First-principles data

Ca₂NiN₂ in I4/mmm, tetragonal, +3.6% shear, axes [001] and [110]
functional: HSEsol
largest on-site spin moment: 1.234 μB

Ba₂SiO₄ in P2₁/m, monoclinic, (100)-plane biaxial strain: -1.2%
functional: MACE-MPA-0+D3(BJ) (machine-learned potential)
strain energy Es: 1.464 meV atom⁻¹
mean biaxial stress (tension positive): -1.103 GPa